DFT results

We ran PBEsol + Landauer transport on Cu at the Σ9 (114)[1-10] symmetric tilt boundary in body-centred cubic Mo (substitutional at Mo site, 1.19 solute atoms/nm²) (remark: the same calculation in r2SCAN missed its lab check on pure metals' clean boundaries; may not be converged) and found that its impurity-induced excess boundary resistance (resistance × area) is -0.017 fΩ m², its RA product is 0.822 fΩ m², its mean electron reflection probability is 51.1 % and its Landauer conductance per unit area is 0.6214 ×10¹⁵ S/m².

We ran r2SCAN + Landauer transport on S substituting for Al at the Σ9 (221)[1-10] symmetric tilt grain boundary in CsCl-type NiAl (1.35 solute atoms per nm²) (remark: this method missed its lab check on pure metals' clean boundaries; a lower structure may exist; may not be converged) and found that its impurity-induced excess boundary resistance (resistance × area) is -0.020 fΩ m², its RA product is 1.09 fΩ m², its mean electron reflection probability is 53.7 % and its Landauer conductance per unit area is 0.4907 ×10¹⁵ S/m².

We ran r2SCAN + Landauer transport on Σ3 (112)[1-10] symmetric tilt grain boundary of CsCl-structured RuAl with substitutional Al on Ru sites (solute coverage 4.59 atoms/nm²) (remark: this method missed its lab check on pure metals' clean boundaries; the solute changed the boundary's structure; may not be converged) and found that its impurity-induced excess boundary resistance (resistance × area) is 1.26 fΩ m², its RA product is 1.91 fΩ m², its mean electron reflection probability is 72.3 % and its Landauer conductance per unit area is 0.3780 ×10¹⁵ S/m².

When N at the Σ5(001) twist GB in fcc Cu (solute in interstitial positions, 3.13 per nm² of boundary area) is calculated with r2SCAN + Landauer transport (remark: this method missed its lab check on pure metals' clean boundaries; may not be converged), the impurity-induced excess boundary resistance (resistance × area) is 0.449 fΩ m², the RA product is 0.607 fΩ m², the mean electron reflection probability is 40.2 % and the Landauer conductance per unit area is 0.6617 ×10¹⁵ S/m².

When interstitial C at the asymmetric 86° grain boundary (8 -9 1 5)/(4 -3 -1 -15) in hcp Ru (site ranked 53 of 84 from the most stable by a learned potential, 0.97 solute atoms per nm²) is calculated with PBEsol + Landauer transport (remark: the same calculation in r2SCAN missed its lab check on pure metals' clean boundaries), the impurity-induced excess boundary resistance (resistance × area) is 0.018 fΩ m², the RA product is 0.833 fΩ m², the mean probability of electron backscattering into the (8 -9 1 5) grain for incidence from that grain is 54.7 %, the mean probability of electron backscattering into the (4 -3 -1 -15) grain for incidence from that grain is 60.5 % and the Landauer conductance per unit area is 0.6916 ×10¹⁵ S/m².

When H-doped Σ5 (210)[001] symmetric tilt grain boundary in fcc Rh (solute in interstitial positions, 3.1 per nm² of boundary area) is calculated with LAK + Landauer transport (remark: the same calculation in r2SCAN missed its lab check on pure metals' clean boundaries; may not be converged), the impurity-induced excess boundary resistance (resistance × area) is 0.003 fΩ m², the RA product is 0.305 fΩ m², the mean electron reflection probability is 42.0 % and the Landauer conductance per unit area is 1.376 ×10¹⁵ S/m².